First-principles data

Calculations on Hf3Zn (No. 221) with r2SCAN yield a lowest Γ-point phonon frequency excluding acoustic modes (imaginary reported as negative) of 123.1 cm⁻¹.
With PBEsol on HSE06 bands + SOC, we obtain for CaAl2C2 (No. 164) (biaxial ε_∥ = -2.4%, (0001) plane) a directionally averaged electron mobility at 300 K of 181.5 cm2/V·s, a mean μ_e in the strained plane at 300 K of 242.0 cm2/V·s, a μ_n (300 K, normal to strain plane) of 60.36 cm2/V·s, a μ_p at 300 K (isotropic average) of 80.98 cm2/V·s, a 300 K average hole mobility in the plane of the applied strain of 96.94 cm2/V·s and a mobility of holes along the normal to the strained plane at T = 300 K of 49.06 cm2/V·s.
Calculations on PdPtNi2GeSi (P4mm) with MACE-MPA-0 (machine-learned potential) yield a bulk modulus K of 167 GPa.
With r2SCAN+rVV10, we obtain for ScRuNiIn (No. 216) a formation energy per atom of -0.43 eV per atom.
Calculations on CuSbS (No. 62) with r2SCAN yield a formation energy per atom of -0.21 eV per atom.
Calculations on SrLa2S2F4 (No. 139) (biaxial ε_∥ = +0.5%, (001) plane) with r2SCAN yield an E(ε) − E(0) of 0.434 meV per atom and a mean in-plane normal stress in the tension-positive convention of 0.757 GPa.
Calculations on Li2RuIn (No. 216) with rSCAN yield a formation energy per atom of -0.04 eV per atom.
Calculations on B7N6As (R3m) with PET-OMat-S (machine-learned potential) yield a mean atomic volume of 7.5 Å3/atom.
With SevenNet-l3i5 (machine-learned potential), we obtain for HgBi2F8 (No. 12) a bulk modulus K of 18 GPa.
With N12, we obtain for KB2NbO6 (No. 148) a static dielectric constant ε_0 of 12.6.
With PET-OMAD-S (machine-learned potential), we obtain for InGaN2 (No. 156) (uniaxial [0001] strain of -3%) a lowest Γ-point phonon frequency excluding acoustic modes (imaginary reported as negative) of 102.8 cm⁻¹.
As measured, SiP (Cmc21) has a formation enthalpy of -0.321 eV/atom (298 K, relative to white phosphorus). With rev-vdW-DF2, we obtain for SiP (No. 186) a formation energy per atom of 0.05 eV per atom.